DFT results

r²SCAN+rVV10 gives a loss peak (mostly the O-H stretch of weakly hydrogen-bonded OH bonded to Si) in the infrared difference spectrum (after less before, reacting groups only, field normal to the surface, 20 cm-1 line width) of the step O-Hf(C5H5)(NMe2)(OH)* + H2O → O-Hf(C5H5)(OH)2* + HNMe2 (earlier: HfCp(NMe2)3 binds at O-H and loses NMe2 as HNMe2, then H2O replaces the grafted group's NMe2 with OH, releasing HNMe2) on hydroxylated α-cristobalite SiO₂(101) (single silanols, 4.9 OH/nm²) (A_cell = 1.6 nm²) (remark: not checked against measurements; the product may have lower forms) an integrated IR intensity of a single line as high as the loss peak, per cell of 61 km/mol.